When orthorhombic VZnMg14O16 [Pmmm, No. 47] is calculated with r2SCAN+U, the minimum magnesium–oxygen bond distance d_min is 2.07 angstrom, the minimum zinc–oxygen bond distance d_min is 2.09 angstrom and the minimum vanadium–oxygen bond distance d_min is 2.11 angstrom. When Zr4Ga3Ge [Pmm2] is calculated with r²SCAN, the nearest-neighbour spacing d(Ga–Ga) is 2.53 angstrom, the minimum gallium–germanium bond distance d_min is 2.58 angstrom, the minimum zirconium–gallium bond distance d_min is 2.77 angstrom and the minimum zirconium–germanium bond distance d_min is 2.79 angstrom. When CaSiN2 [Cmce] is calculated with r²SCAN, the minimum silicon–nitrogen bond distance d_min is 1.71 angstrom and the minimum calcium–nitrogen bond distance d_min is 2.34 angstrom. When Cu17Mg7O24 [Pmm2] is calculated with r2SCAN+U, the minimum copper–oxygen bond distance d_min is 1.92 angstrom and the minimum magnesium–oxygen bond distance d_min is 2.01 angstrom. When C8H8Br2Pt [P21/c] is calculated with r2SCAN+rVV10, the minimum carbon–hydrogen bond distance d_min is 1.08 angstrom, the minimum platinum–carbon bond distance d_min is 2.16 angstrom and the minimum platinum–bromine bond distance d_min is 2.45 angstrom. When tetragonal AlPt4Sc3 [P4/mmm, No. 123] is calculated with r²SCAN, the minimum platinum–aluminum bond distance d_min is 2.69 angstrom and the minimum scandium–platinum bond distance d_min is 2.82 angstrom. We ran r²SCAN on PdTi4Se8 [R-3m] and found that its minimum titanium–selenium bond distance d_min is 2.56 angstrom and its minimum palladium–selenium bond distance d_min is 2.68 angstrom. When Nb4AuSnC2 [P-6m2] is calculated with r²SCAN, the minimum niobium–carbon bond distance d_min is 2.18 angstrom, the minimum niobium–gold bond distance d_min is 2.90 angstrom and the minimum niobium–tin bond distance d_min is 2.99 angstrom. When triclinic TaIn2Br8 [P-1, No. 2] is calculated with r2SCAN+rVV10, the minimum tantalum–bromine bond distance d_min is 2.49 angstrom and the minimum indium–bromine bond distance d_min is 2.63 angstrom. When Rb4CuCd3F12 [I4/mmm] is calculated with r²SCAN, the minimum copper–fluorine bond distance d_min is 1.93 angstrom, the minimum cadmium–fluorine bond distance d_min is 2.15 angstrom and the minimum rubidium–fluorine bond distance d_min is 3.06 angstrom. We ran r²SCAN on orthorhombic Au5Cu6Pd [Immm, No. 71] and found that its minimum copper–gold bond distance d_min is 2.66 angstrom and its minimum palladium–copper bond distance d_min is 2.67 angstrom. When BaCaMg2Pd [P4/mmm] is calculated with r²SCAN, the minimum magnesium–palladium bond distance d_min is 2.67 angstrom, the minimum calcium–palladium bond distance d_min is 2.71 angstrom and the minimum barium–calcium bond distance d_min is 3.77 angstrom.